Within MACE-MPA-0 (machine-learned potential), Co₂PtAl₃ in P4/mmm (remark: doubtful: it relaxed to a cell whose proportions differ from the given one's by over 8%) is found to have an E_f of -0.71 eV atom⁻¹.